DFT results

compound  system  functional  remark  shortest bond from adsorbate Cl to surface Hf [Å]  shortest bond from adsorbate Si to surface O [Å]  shortest hydrogen bond (O-H···Cl, from the surface's H to the acceptor) [Å]  largest change in Si-Cl bond length on adsorption [Å]  largest change in Si-C bond length on adsorption [Å]  largest change in C-H bond length on adsorption [Å]
SiMeCl3 adsorbed on hydroxylated monoclinic HfO2(-111), with 2.3 terminal OH and 2.3 bridging OH per nm²  coverage 0.76 per nm², intact  r2SCAN+rVV10  at best metastable, as a reacted form is lower in r2SCAN+rVV10  2.69  1.71  2.21  0.261  0.014  -0.004